Simulation summary

1. BaTbAgS3 [C2/m]: HSE06 hybrid DFT (remark: 4f moments left out) magnetic moment 0.00 μB per atom